C (Fd-3m), Hf on C's site at the intrinsic stacking fault on (111), charge 0, relative to its site in the bulk | r2SCAN (VASP) (remark: not checked against measurements) | E<sub>seg</sub> (hexagonal stacking, 0.3 Å from the fault midplane) -1.038 eV | E<sub>seg</sub> (hexagonal stacking, 1.8 Å from the fault midplane) -0.140 eV | site energy ΔE in a cubic (ABC) stacking environment, 2.3 Å from the central plane of the planar defect -0.735 eV | site energy ΔE in a cubic (ABC) stacking environment, 3.9 Å from the central plane of the planar defect 0.243 eV | site energy ΔE in a cubic (ABC) stacking environment, 10.1 Å from the central plane of the planar defect 0.000 eV
V_O near the interface of m-ZrO<sub>2</sub> (001) over amorphous SiO<sub>2</sub>, 1.5 Å into monoclinic ZrO<sub>2</sub> from interface 1, site bonded to 3 Zr | TASK (remark: one site in one model; one charge is only metastable; the same calculation in HSE06 missed its lab check) | ε(-1/-2) − E<sub>VBM</sub> (monoclinic ZrO<sub>2</sub>) 5.23 eV
the reaction Al(CH2CHCH2)(N(CH3)2)2* → Al(CH2CHCH2)(N(CH3)2)* + N(CH3)2* on Al/Co-terminated CoAl(110) | harmonic transition-state theory on RPBE//rev-vdW-DF2 (remark: the program warned about an electronic state) | log10(k<sub>1</sub>/s⁻¹), forward step, T = 200 °C 9.0 | log10(k<sub>1</sub>/s⁻¹), forward step, T = 300 °C 10.0 | log10(k<sub>1</sub>/s⁻¹), forward step, T = 400 °C 10.6
non-crystalline In–Ga–Zn oxide with [In]:[Ga]:[Zn] = 3:1:1, Ga atom (bonded to 4 O at 1.83 to 1.90 Å), sample 4, generated by quenching, no defect introduced | DFT-r2SCAN (remark: such values missed their lab check; a learned potential made the glass; the sign means little, as η is near 1) | ⁷¹Ga quadrupolar coupling constant C_Q -13.0 MHz | quadrupole asymmetry parameter η 0.90
hydroxylated monoclinic ZrO2(-111), with 4.5 bridging OH per nm², tetrakis(ethylmethylamido)hafnium adsorbed, 1.33 nm² cell, gas at 10 Pa | transition-state theory on HSE06-D3(BJ)//r2SCAN+rVV10 (remark: not checked against measurements; includes a rearrangement of the surface) | base-10 logarithm of the equilibrium fractional coverage of the intact adsorbate at 250 °C, without reactions 0.0
gas-phase reaction Ru(C6H6)(chd) → Ru(C6H6) + chd, chd: 1,3-cyclohexadiene | PBE0-D3(BJ) (remark: not checked against measurements) | DH_298 (bond dissociation enthalpy) 341.3 kJ mol⁻¹ | reaction entropy at a temperature of 298 K and a pressure of 1 bar 197 J/(mol K)
H-terminated Si(100)-(2×1) (one H per dimer atom), band of the bend of SiH bonded to three Si (4 modes per cell) at the reacting site before the step Si-H* + HfI4 → Si-HfI3* + HI, cell covering 1.2 square nanometres | DFT-PBEsol (remark: not checked against measurements; rough, from few k-points) | IR intensity per cell summed over both in-plane directions 1200 km/mol
Cu2O(100) with 5.6 bridging OH per nm² (a model of copper's native oxide) versus amorphous SiO2 with 4.1 OH per nm², initial uptake of tetrakis(dimethylamido)titanium with no inhibitor, precursor at 10 Pa | transition-state theory on HSE06-D3(BJ)//r2SCAN+rVV10 (no better than guessing on published processes) (remark: r2SCAN+rVV10 missed its lab check on sticking probabilities; first steps on ideal surfaces, not a film's selectivity; one patch of a glass that a learned potential made; the slab has a lower form; this approach missed its lab check on selectivity; uptake on SiO2 may be too high) | log₁₀(r(oxidised Cu)/r(SiO<sub>2</sub>)), T = 150 °C 0.0 | log₁₀(r(oxidised Cu)/r(SiO<sub>2</sub>)), T = 250 °C 0.0 | log₁₀(r(oxidised Cu)/r(SiO<sub>2</sub>)), T = 350 °C 0.1
an isolated pair of neutral Al and Xe atoms, lowest electronic state found | scalar-relativistic r2SCAN | HOMO level at 3.25 Å separation -3.15 eV | HOMO level at 3.5 Å separation -3.21 eV
Mo (Im-3m), in tension along [211], other stresses relaxed | DFT-PBEsol (remark: not checked against measurements) | engineering tensile strain at peak stress 19.1 %
the gas-phase dissociative electron attachment e⁻ + Zr(NEtMe) → Zr⁻ + NEtMe | CCSD(T)//ωB97X-D3(BJ) (remark: not checked against measurements; a ground state's spin is unsure; an atom's spin-orbit lowering may be too small) | thermochemical threshold at 0 K 3.30 eV
bare TiN(100) surface, tetrakis(dimethylamido)molybdenum adsorbed on a full inhibitor layer of butanethiol (bound by BuSH → C4H9S* + ½ H2; 5.6 per nm²), cell footprint 1.78 nm² | transition-state theory on optB88-vdW//r2SCAN+rVV10 (remark: not checked against measurements; the reference layer relaxed to a lower form; with estimated vibrations) | common logarithm of k<sub>des</sub> in s⁻¹ for the molecularly adsorbed species leaving intact at 150 °C 10.3 | common logarithm of k<sub>des</sub> in s⁻¹ for the molecularly adsorbed species leaving intact at 250 °C 11.9 | common logarithm of k<sub>des</sub> in s⁻¹ for the molecularly adsorbed species leaving intact at 350 °C 13.0
non-crystalline In–Ga–Zn oxide with [In]:[Ga]:[Zn] = 5:1:3, O atom (bonded to 3 In and 1 Zn; 2.55 Å from the defect) at an O vacancy holding two H (charge +2; as one H on metal and a hydroxyl; the missing O was bonded to 3 In and 1 Zn; nearest metals In at 2.0 Å, In at 2.5 Å, In at 2.6 Å, Zn at 2.6 Å and In at 3.6 Å) | DFT-r2SCAN (remark: not checked against measurements; a learned potential made the glass; without the cell's charged background, about 0.2 eV higher per unit of positive charge; with the core hole its sign may differ) | initial-state contribution to the O 1s binding energy shift from the average over O atoms in the defect-free film 0.33 eV | initial-state O 1s core-level binding energy shift relative to the same atom in the defect-free structure 0.39 eV
gaseous WMe4, name: tetramethyltungsten | binary-encounter-Bethe (BEB) theory on Hartree-Fock orbitals with an ωB97M-V threshold (remark: not checked against measurements; Hartree-Fock's electronic state may differ from DFT's) | total electron-impact ionization cross section Q<sub>ion</sub>(50 eV) 17.5 Å² | total electron-impact ionization cross section Q<sub>ion</sub>(70 eV) 18.3 Å² | total electron-impact ionization cross section Q<sub>ion</sub>(100 eV) 17.6 Å² | total electron-impact ionization cross section Q<sub>ion</sub>(200 eV) 13.7 Å² | total electron-impact ionization cross section Q<sub>ion</sub>(500 eV) 7.95 Å² | total electron-impact ionization cross section Q<sub>ion</sub>(1000 eV) 4.79 Å²
P4mm BaTiO<sub>3</sub>(001) ferroelectric capacitor with RuO<sub>2</sub>-terminated SrRuO<sub>3</sub>(001) top and bottom electrodes in short circuit, abrupt interfaces, cubic-phase perovskite SrRuO<sub>3</sub> strained to match a single-domain, BaO-terminated film of 25 cation planes | TASK on r2SCAN+rVV10 geometries (remark: the same calculation in r2SCAN+rVV10 missed its lab check; sensitive to spin; a band edge is near the Fermi level in r2SCAN+rVV10, so carriers may spill into the film; includes any change in the interface's bonding) | Δφ<sub>Bn</sub> on switching P from pointing toward the electrode to pointing away from it 1.02 eV
monoclinic hafnium oxide, vacancy–hydrogen defect pair (V<sub>O</sub>–H<sub>i</sub>), charge -1, at a 4-fold site of O, C1 symmetry, local vibrational mode: the 3rd highest of 3 | RPBE at r2SCAN's lattice (remark: may lie within the host's longitudinal optical band) | harmonic vibrational wavenumber 810 cm^-1
the gas-phase reaction MoCp(CO)2(NO) → MoCp(CO)2 + NO | r2SCAN+rVV10//PBE0-D3(BJ) (remark: not checked against measurements; a ground state's spin is unsure) | reaction enthalpy at 298 K 371.4 kJ mol⁻¹
ordinary-density a-SiO<sub>2</sub> constructed with a bond-switching algorithm, reaction Si-O + H2O → Si-OH + H-O of one molecule with one Si-O bond, at one 1.64 Å bond picked for a low product, with the attacked Si bonded to 4 O, and the leaving O to 2 Si at an angle of 143° to the bond, with the molecule beside it, before it reacts | r2SCAN+rVV10 (remark: the glass is a bond-switching model) | q<sub>Bader</sub>(attacked Si) 3.26 e | leaving O Bader charge -1.64 e | Bader charge on the O atom of the molecule -1.24 e | QTAIM charge of the transferred H atom 0.62 e
bare AlN(10-10), band of the antisymmetric C-H stretch of CH3 bonded to Al and Si (one mode per cell) at the reacting site after the step SiMe3(NMe2) → SiMe3* + NMe2*, 0.9 nm² cell | DFT-PBEsol (remark: the product may have lower forms) | mean length of the bonds involved in the stretch 1.115 Å
Mo-rich antiphase boundary on (0 0 1) with displacement vector 1/3[0 0 -1] in C11b MoSi2 | RPBE (remark: not checked against measurements) | γ<sub>APB</sub> at μ_Si = μ_Si(elemental) 2.008 J m⁻²
4H-silicon carbide, phosphorus–scandium defect pair (P<sub>C</sub>–Sc<sub>Si</sub>), 4H polytype, charge +1, Cs but nearly C3v symmetry, atom: the defect's P, with 3 Si and 1 Sc as neighbours | DFT-r2SCAN | largest principal self-force constant with all other atoms frozen 24.1 eV/Å² | intermediate principal value of the onsite force-constant tensor Φ<sub>ii</sub> (all other atoms clamped) 23.2 eV/Å² | self-force constant along the softest principal axis with the rest of the lattice frozen 21.6 eV/Å²
clean Ge(001)-2×1, reaction AsH2C(CH3)3(g) → AsHC(CH3)3* + H* (dissociative adsorption) at neighbouring atoms of two dimers in one row (bare Ge and bare Ge), 2.56 nm² cell | r2SCAN+rVV10 | product-state bond length of the newly formed As–Ge bond 2.44 Å | product-state bond length of the newly formed H–Ge bond 1.54 Å
amorphous Si3N4 with 4.3 NH2 and 4.3 NH per nm², etch step (*N)3Si(NH2) + HF(g) + HF(g) → (*N)2SiF(NH2) + *NH + HF(g) (HF breaking the Si-N back bond, with a second HF as the proton's relay), four-coordinate silicon site, initial bond distances to nitrogen 1.73, 1.73, 1.79 and 1.79 Å, 1.16 nm² cell | ωB97M-V//r2SCAN+rVV10 (remark: r2SCAN+rVV10 missed its lab check on barriers; a higher saddle may lie on the way; its edge-sharing tetrahedra may be unusually reactive; one patch of a glass that a learned potential made; one site of one small amorphous model; the saddle may be that of another motion; the surface is metastable, as it has a lower form) | intrinsic activation energy (relative to the adsorbed reactant) 0.74 eV | TS energy relative to separated reactants -0.78 eV | activation energy of the reverse reaction, measured from the adsorbed products 1.91 eV | highest overall barrier between any state and a later state, with the desorption step counted 0.74 eV
single gas-phase pair of neutral Zn and Ir atoms, lowest-energy state found, separate α and β spatial orbitals | scalar-relativistic r2SCAN | expectation value of the S² operator with the atoms 0.8 Å apart 0.76 | expectation value of the S² operator with the atoms 0.9 Å apart 0.77 | expectation value of the S² operator with the atoms 1 Å apart 0.77 | expectation value of the S² operator with the atoms 1.1 Å apart 0.77 | expectation value of the S² operator with the atoms 1.2 Å apart 0.76 | expectation value of the S² operator with the atoms 1.3 Å apart 0.76
Gd-doped layered hexagonal GaN (8.33% of cation sites, layers held flat), epitaxially strained to the (0001) plane of the wurtzite phase at 0% biaxial strain, single Ga<sub>44</sub>Gd<sub>4</sub>N<sub>48</sub> SQS | DFT-PBEsol (remark: not checked against measurements) | energy referenced to the wurtzite film 485.7 meV per formula unit
sinoite (disilicon dinitride oxide), cobalt substituting for silicon (Co<sub>Si</sub>), ground-state structure at each charge state q | DFT-r2SCAN (remark: not checked against measurements) | relaxation volume ΔV<sub>rel</sub> of the -2 charge state, Fermi energy at the valence band edge 15.5 Å³ | relaxation volume at charge -2, Fermi level at the bottom of the conduction band -5.8 Å³
an isolated pair of neutral P and I atoms, lowest electronic state found, relative to the separate atoms | scalar-relativistic LDA (remark: not checked against measurements) | interatomic potential at 2 Å -1.933 eV | interatomic potential at 2.2 Å -3.195 eV
gas-phase ion-pair formation e⁻ + 1-C6H12 → CH2CHCH2CH2CH2⁺ (rearranged) + CH3⁻ + e⁻, parent molecule: 1-hexene | ωB97M-V//ωB97X-D3(BJ) (remark: not checked against measurements) | thermochemical threshold at 0 K 10.43 eV
vacuum-separated Hf<sub>0.5</sub>Zr<sub>0.5</sub>O<sub>2</sub> (001) slab containing 6 cation planes and constructed from the nonpolar orthorhombic structure (space group Pbcn), indexing cell: 5.0 × 5.7 × 5.2 Å, cation order: alternating Hf/Zr planes, H<sub>2</sub>O coverage: 2 per 28 Å² cell on each face | HSE06 on r2SCAN+rVV10 geometries (remark: not checked against measurements; sensitive to the arrangement of H) | abs(E<sub>vac</sub>(top face) − E<sub>vac</sub>(bottom face)) 0.01 eV | ionisation potential shift relative to the clean slab (measured from the bulk valence band maximum, averaged over the two faces) -0.44 eV
reaction cyclo[CH2CHCHCHCHCH]* → C6H6* + H* on Si-terminated TiSi(210) (axes b < c < a) | harmonic transition-state theory on optB88-vdW//rev-vdW-DF2 (remark: the same calculation in rev-vdW-DF2 missed its lab check on barriers) | log10(k<sub>1</sub>/s⁻¹), forward step, T = 200 °C 11.0 | log10(k<sub>1</sub>/s⁻¹), forward step, T = 300 °C 11.6 | log10(k<sub>1</sub>/s⁻¹), forward step, T = 400 °C 12.0 | log10 of the backward rate constant in site⁻¹ s⁻¹ at 300 °C and unit coverages 4.1
gaseous WCp, name: (cyclopentadienyl)tungsten | ωB97M-V//ωB97X-D3(BJ) (remark: not checked against measurements; a ground state's spin is unsure) | negative-ion vertical detachment energy 0.77 eV
Heusler Ni<sub>2</sub>NbGa, structure optimized with r2SCAN | HSE06 + Boltzmann transport with a constant mean free path (remark: the same calculation in r2SCAN missed its lab check; the lattice has imaginary phonons at 295 K in one or more functionals) | ordinary Hall coefficient for ω<sub>cτ</sub> ≪ 1 at 295 K (R<sub>H</sub> < 0 for electrons) 3.42 ×10⁻¹⁰ m³/C